DFT results

Q: What does HSE06 give for Si on Al's site near the interface of amorphous Al2O3 on amorphous InGa3Zn2O8 (0.3 Å into the amorphous Al2O3 from interface 2, at a site bonded to 4 O) (remark: one site in one model; shallow levels aren't counted)?
A: The stable defect charge from VBM to CBM of amorphous InGa<sub>3</sub>Zn<sub>2</sub>O<sub>8</sub> is 1 e.